alpha-Al2O3, defect pair of Ca on the Al site and N on the O site (CaAl–NO), charge -1, spin 1/2, about C1 symmetry, nucleus: Ca with 5 O at 2.07 to 2.29 Å and 1 N at 2.31 Å, part of the defect, 2.31 Å from the atom with the most spin by r²SCAN on HSE06 geometries -> quadrupole coupling eQVzz/h of ⁴³Ca -4.44 MHz, net spin on the atom (in its Voronoi cell) 0.028 electrons